With DFT-PBEsol, we obtain for Rb₂Li₂ZrS₄ [C2, No. 5] an energy difference ΔE with respect to the C222 arrangement having 100% dissimilar-atom pairs of 115.7 meV atom⁻¹.